{"formula": "lone H2O molecule on free-standing 2D h-BN with a tetravacancy of one N and its three neighbours, the pore rim of 6 atoms each carrying one H", "case": "TS geometry for crossing the membrane", "xc": "r²SCAN+rVV10", "shortest O(molecule)–H(sheet) distance [Å]": 1.86, "shortest H(molecule)–B(sheet) distance [Å]": 2.24, "longest of the molecule's O-H bond lengths [Å]": 0.975, "pore widening as mean in-plane displacement of the nearest H atoms away from the guest [Å]": 0.04, "pore widening as mean in-plane displacement of the nearest N atoms away from the guest [Å]": 0.00, "pore widening as mean in-plane displacement of the nearest B atoms away from the guest [Å]": 0.07}